Within r2SCAN+D3(BJ)-ATM, S substituting for O (site 3 of 3) in Y2V2O7 (space group C2/m) (1 in 21) is found to have a M_tot per cell of 6 μB and a maximum site-projected spin moment of 1.223 μB.
Within HSE06, the (100) surface of RuCs₂O₂Cl₄ (space group I4/mmm) (7.2 Å thick film) is found to have a calculated Eg^dir of 3.229 eV.
Within r2SCAN+D3(BJ)-ATM, TiTe₂ (space group P6₃mc) is found to have a density of states within about 0.4 eV of the Fermi energy of 0.432 states/eV per atom.
Within r2SCAN+rVV10, the (110) surface of IrTiO₄ (space group I4₁md) (4.6 Å thick film) is found to have a workfunction of 6.5 eV.
The (101) surface of AuLaO (space group P4/nmm) (7.0 Å thick film) was studied in r2SCAN, where its valence band maximum below the vacuum level equals 4.0 eV.
Within optB88-vdW, an Ag(Rh) center (11-fold site) in Rh₆ScP₄ (space group P6̄) (1/18 substitution) (remark: doubtful: it includes the strain energy of another functional's geometry) is found to have a substitution energy of 1.7 eV.
Within rVV10, a Va(Br) (q = 0) center in CoTeBr (space group Pmmn) (24-atom cell, chemical potentials of the pure elements) is found to have an E_f of 2.2 eV.
GaInSe₃ (space group Cc) was studied in LDA (remark: doubtful: it includes the strain energy of another functional's geometry), where its E_f equals -0.5 eV/atom.
Ga substituting for Cd (site 1 of 2) in CdZnS2 (space group Cm) (1 in 8) was studied in r2SCAN, where its substitution energy equals 1.4 eV.
Within LDA, SnPt₃SeS₇ (space group P1) is found to have a calculated largest gap near EF of 0.579 eV and a calculated energy gap between occupied and unoccupied states of 0.579 eV.
Within PBEsol, the (11-20) surface of Ca2Cu2AsSb (space group P-6m2) (8.6 Å film) is found to have an electron affinity (EA) of 3.4 eV.
NiCo₃Ir₄Zr₄Hf₄ (space group P4̄3m) was studied in r2SCAN (remark: not the ground state), where its V/N equals 17 Å³/atom.
Within PBEsol, the (112̄0) surface of ZnIr₃ (space group P6̄m2) (5.4 Å thick film) is found to have a workfunction of 4.9 eV.
A Sb(Mo) center (8-fold site) in a sheet of MoSTe (1/12 substitution) was studied in r2SCAN, where its M_tot per cell equals 1 μB and its maximum site-projected spin moment equals 0.251 μB.
An Oᵢ (q = 0) center in BiRb₃F₆ (space group R3) (30-site supercell) was studied in DSH (remark: doubtful), where its calculated largest gap near EF equals 4.605 eV.
Within HSE06, the (100) surface of Ni₂Ti₆N (space group C2/m) (5.0 Å thick film) is found to have a workfunction of 4.7 eV.
Within PBEsol, a thin film exposing the (100) face of Pt₄La₄Sr (~10 Å thick, indexed on the ordered crystal's axes) is found to have a calculated band-gap energy of 0.0 eV.
TiLi₂F₆ (space group P3̄1m) was studied in PBEsol, where its E_f equals -3.3 eV/atom.
Within PBEsol, an Oᵢ (q = 0) center in Fe₃Sr₄LiO₁₂ (space group Im3̄m) (40-site supercell) (remark: doubtful) is found to have a M_tot per cell of 19.8 μB.
A Cu(Mg) (q = 0) center (site 1 of 2) in CuPt₅Mg₄ (space group P4/mmm) (40-site supercell) was studied in SOGGA, where its density of states within about 0.4 eV of the Fermi energy equals 0.301 states/eV per atom.
The (11-20) surface of LuAuSi (space group P-6m2) (4.3 Å film) was studied in HSE06, where its calculated band-gap energy equals 0.0 eV.
As measured, undoped Cu2MgSiS4 (orthorhombic, Pmn21) has a band gap of 3.2 eV. A Lu(Mg) center in wurtz-stannite Cu₂MgSiS₄ (1/4 substitution) was studied in HSE06, where its calculated largest gap near EF equals 2.566 eV, its calculated energy gap between occupied and unoccupied states equals 0.384 eV, its M_tot per cell equals 1 μB and its maximum site-projected spin moment equals 0.269 μB.
Within PBEsol, the (112̄0) surface of Be₂MgP₂ (space group P3̄m1) (12.7 Å thick film) is found to have an electron affinity (EA) of 4.0 eV.
A Ga(As) (q = 0) center (site 3 of 4) in Ga₅InP₂As₄ (space group Pmm2) (24-atom cell, chemical potentials of the pure elements) was studied in MACE-MPA-0 (machine-learned potential), where its E_f equals 1.1 eV.